## amorphous SiO2 with 4.1 OH/nm², reaction CF3COOH → O2CCF3* + H* (opening one of the surface's Si-O bonds), 1.45 nm² periodic slab model
optB88-vdW//r2SCAN+rVV10 results
remark: r2SCAN+rVV10 missed its lab check on barriers; a lower path may exist; one patch of a glass that a learned potential made; the slab has a lower form
activation barrier (from the adsorbed state): 1.58 eV
transition-state energy (relative to the separated reactants): 0.46 eV